We ran PBEsol ΔSCF on r2SCAN+rVV10 geometries on a surface Hf atom (bonded to 6 O, and to N of the adsorbate; 0.8 Å below the adsorbate-free surface's top heavy atom; one of 2 alike) beside intact adsorbed HfCp(NMe2)3 on clean (-111) face of HfO2 in the monoclinic phase (adsorption density 0.76 nm⁻²) (remark: its lab check passed, but had no case like this; less sure for a transition metal in a compound) and found that its binding energy offset of the hafnium 4f7/2 photoemission peak from the substrate's own peak is -0.23 eV.
When a Hf atom (in Cl2Hf; bonded to 2 Cl, and to 4 N of the surface) of the adsorbed product of the step N-H* + N-HfCl3* → (N)2HfCl2* + HCl (earlier: HfCl4 binds at N-H and loses Cl as HCl) on β-Si3N4(0001) slab terminated by 6.0 NH2 and 6.0 NH per square nanometer of surface (adsorption density 0.67 nm⁻²) is calculated with PBEsol ΔSCF on r2SCAN+rVV10 geometries (remark: not checked against measurements; the product may have lower forms; less sure for a transition metal in a compound), the EB(Hf 4f7/2) − EB(Hf 4f7/2 of Hf bonded to 4 Cl in gas-phase HfCl4) is -4.17 eV.
We ran HSE06 ΔSCF on r2SCAN+rVV10 geometries on a Hf atom (in C11H13Hf; bonded to 11 C, and to O of the surface) of reacted HfCp2Me2 (split into C11H13Hf (on O) and CH3 (on Si)) on dehydrated a-SiO2 (strained, exposed Si sites, 1.4 free OH nm⁻²) (adsorption density 0.69 nm⁻²) (remark: not checked against measurements; one small patch, and a learned potential made the glass; the surface is metastable, as it has a lower form; other products may be lower; less sure for a transition metal in a compound) and found that its core-level Hf 4f7/2 binding-energy shift (relative to Hf bonded to 12 C in gaseous HfCp2Me2) is 0.46 eV.
When a Hf atom (bonded to 10 C and 2 Cl, and to O of the surface) of intact adsorbed HfCp2Cl2 on Ru(0001) slab with an ordered (2×2) overlayer of O adatoms in threefold hcp positions (¼ monolayer) (adsorption density 0.99 nm⁻²) is calculated with PBEsol ΔSCF on r2SCAN+rVV10 geometries (remark: not checked against measurements; less sure for a transition metal in a compound), the core-level Hf 4f7/2 binding-energy shift (relative to Hf bonded to 2 Cl and 10 C in gaseous HfCp2Cl2, after adding the adsorbate-free surface's work function) is -0.46 eV.
When a Hf atom (bonded to 4 F) of gaseous hafnium tetrafluoride (HfF4) (isolated molecule) is calculated with HSE06 ΔSCF on r2SCAN+rVV10 geometries (remark: its lab check passed, but lacked some of these elements; less sure for a transition metal in a compound), the EB(Hf 4f7/2) − EB(Hf 4f7/2 of Hf bonded to 4 Cl in gas-phase HfCl4) is 1.01 eV.
When a Hf atom (bonded to 4 O) of gaseous tetramethoxohafnium (Hf(OMe)4) (isolated, in vacuum) is calculated with PBEsol ΔSCF on r2SCAN+rVV10 geometries (remark: its lab check passed, but lacked some of these elements; less sure for a transition metal in a compound), the EB(Hf 4f7/2) − EB(Hf 4f7/2 of Hf bonded to 4 Cl in gas-phase HfCl4) is -2.69 eV.
We ran HSE06 ΔSCF on r2SCAN+rVV10 geometries on a Hf atom (in HfI3; bonded to 3 I, and to Cl of the surface) of reacted HfI4 (split into ClHfI3 (with Cl from the slab, with no bond to the surface) and I (on Si)) on Si(100)-(2×1):Cl with Cl–Si–Si–Cl dimers (adsorption density 0.85 nm⁻²) (remark: not checked against measurements; other products may be lower; less sure for a transition metal in a compound) and found that its EB(Hf 4f7/2) − EB(Hf 4f7/2 of Hf bonded to 4 I in gas-phase HfI4) is -0.74 eV.
When a Hf atom (in Cl2Hf; bonded to 2 Cl, and to 4 O of the surface) of the adsorbed product of the step HfCl3* → HfCl2* + Cl* (earlier: HfCl4 dissociates at its bond to Cl) on bare w-ZnO(10-10) (adsorption density 0.75 nm⁻²) is calculated with HSE06 ΔSCF on r2SCAN+rVV10 geometries (remark: not checked against measurements; the product may have lower forms; less sure for a transition metal in a compound), the EB(Hf 4f7/2) − EB(Hf 4f7/2 of Hf bonded to 4 Cl in gas-phase HfCl4) is -2.36 eV.